| Compound | Symmetry | Case | Theory | r_min(Ca–Se), charge state q = +2 [angstrom] | off-centre displacement of the Ca atom at charge +2 [angstrom] | r_min(Ca–Se), charge state q = 0 [angstrom] | off-centre displacement of the Ca atom at charge 0 [angstrom] |
|---|---|---|---|---|---|---|---|
| ordered Mg₀.₁₂₅Zn₀.₈₇₅Se | F4̄3m, cubic | calcium dopant on a magnesium site, alloy with an ordered atomic arrangement | DD-RSH-CAM | 2.76 | 1.94 | 2.71 | 0.02 |